Computed values

amorphous indium gallium zinc oxide with an atomic ratio of In:Ga:Zn = 3:1:2, O atom (bonded to 1 In, 1 Ga and 2 Zn; 3.76 Å from the defect) at interstitial H (charge +1; as a hydroxyl; nearest metals Zn at 2.3 Å, Zn at 2.3 Å, In at 2.6 Å, In at 2.9 Å and In at 3.0 Å) by r²SCAN (remark: such values missed their lab check; a learned potential made the glass) → quadrupole coupling C_Q of ¹⁷O 3.75 MHz, field-gradient asymmetry η 0.67
gas-phase dissociative electron attachment e⁻ + BMe2(NMe2) → BMe2 + NMe2⁻ by PBE0-D3(BJ)//ωB97X-D3(BJ) (remark: not checked against measurements) → thermochemical threshold energy at 0 K 4.68 eV
reaction CH4* → CH3* + H* on Al-terminated RuAl(100) precovered with 5.6 CH3 per nm², surface cell area 1.07 nm² by harmonic transition-state theory on RPBE//rev-vdW-DF2 (remark: the reactant is unbound in this method, so this means little) → log10 of the forward rate constant in s⁻¹ (200 °C) -8.2, log10 of the forward rate constant in s⁻¹ (300 °C) -4.9, log10 of the forward rate constant in s⁻¹ (400 °C) -2.6
OH- and H-covered AlN(10-10), each outermost Al bearing one OH and each outermost N one H, reaction O-H* + Hf(NMe2)4 → O-Hf(NMe2)3* + HNMe2 (first ligand exchange), 0.93 nm² surface cell by r2SCAN+rVV10 (remark: this method missed its lab check on barriers; no saddle was found; the barrier from the intact adsorbed state is unknown) → activation barrier (from the start of the path) 0.00 eV, overall barrier (largest rise from any state to a later one, desorption included) 1.18 eV